Computed values

According to one-shot HSE06 on r2SCAN+rVV10 orbitals and geometries, a freestanding (111)-oriented HfO2 thin film 5 cation layers thick, cut from the ferroelectric orthorhombic Pca2_1 phase (polar axis c, with 2 × (OH⁻ added on the positive face and H⁺ added on the negative face) per 45 Å² cell) (remark: not checked against measurements; includes the effect of the field from its faces' net charge) has a surface excess energy per unit area relative to the parent crystal and gaseous H2O at 0 K, averaged over both sides of 0.810 J m⁻², a relative energy (references: bulk monoclinic P21/c and free H2O, 0 K) of 299.0 meV per cation and a ΔE_rxn per pair of charges added to the faces (clean-slab reference, H2O consumed, exothermic if negative) of -1.533 eV.
According to LDA on r2SCAN+rVV10 geometries, a freestanding (011)-oriented ZrO2 thin film 5 cation layers thick, cut from the ferroelectric orthorhombic Pca2_1 phase (polar axis c, bare) (remark: not checked against measurements; includes the effect of the field from its faces' net charge; it may have no barrier to the lower form; only metastable) has a surface excess energy per unit area relative to the parent crystal, averaged over both sides of 1.831 J m⁻² and an energy difference E − Em (m: bulk monoclinic P21/c phase) of 905.0 meV per cation.
According to r2SCAN on r2SCAN+rVV10 geometries, a free-standing (111) film of 2 cation layers cut from polar orthorhombic (Pca21) Hf0.5Zr0.5O2 (polar axis c, Hf and Zr in alternate planes, in-plane lattice relaxed, with areas as cut, bare, faces named by its polarization as cut) (remark: not checked against measurements; the film left that phase as it relaxed, and what it became depends on the search) has a surface excess energy per unit area relative to the parent crystal, averaged over both sides of 0.954 J m⁻², an energy difference E − Em (m: bulk monoclinic P21/c phase) of 730.0 meV per cation and an E_vac at the face with positive polarisation charge referenced to E_vac at the face with negative polarisation charge of -0.39 eV.